We ran r2SCANh on half-Heusler LiCaP (F-43m) and found that its atomic volume is 23 A^3/atom.
When monoclinic RbHgCl3 (C2/m, no. 12) is calculated with r2SCAN+rVV10, the atomic volume is 29 A^3/atom.
When trigonal CsCo(SeO4)2 (P-3, no. 147) is calculated with r2SCAN+U, the atomic volume is 16 A^3/atom.
We ran DFT (r2SCAN) on hexagonal Rb2TaSbO6 (P-6m2, no. 187) and found that its atomic volume is 15 A^3/atom.